DFT results

formula  space group  case  theory  average lateral strain [%]
rhombohedral ordered Si₀.₅Ge₀.₃Sn₀.₂  R3m  uniaxial strain ∥ [0001]: +2.4%  r2SCAN meta-GGA  -0.382
alpha-cristobalite silica  -  uniaxial strain ∥ [001]: -0.5%  DFT (PBE)  -0.034
rhombohedral NaLiTa₂O₆  R3  uniaxial strain ∥ [0001]: -0.75%  DFT (PBE)  0.194
hexagonal Ga₃V₃N₈  P6̄  uniaxial strain ∥ [0001]: +1.5%  DFT (PBEsol)  -0.473